Y2CoPtB (P4/mmm), +3% biaxial strain in the (110) plane, other dimensions held; DFT-PBEsol (remark: without LO-TO splitting); highest optical phonon frequency at Γ 666 cm⁻¹
Mg₅ZnTe₆ (P3̄1m, No. 162), under uniaxial strain of +2% in the [0001] direction, other dimensions fixed; DFT-r2SCAN; strain energy 3.200 meV/atom; uniaxial stress σ (positive in tension) 1.948 GPa
Rb3NbO4 (Imm2); SCAN+rVV10; cell volume per atom 22.7 Å^3/atom
VRuFe₄ (F4̄3m, No. 216); AM05 (remark: doubtful: it includes the strain energy of another functional's geometry); ΔHf 0.08 eV per atom